First-principles data

Formula & Space group & System & Method & Result \\
\hline
CdUBa2O6 & Fm-3m & - & HSE & average volume per atom 16.1 Å3/atom \\
Ir3SiO8 & Immm & lattice fixed to that of Ir3RuO8 & r²SCAN & mean nearest-neighbor separation 1.900 Å; average of the 6 shortest interatomic distances from the Si site 1.861 Å \\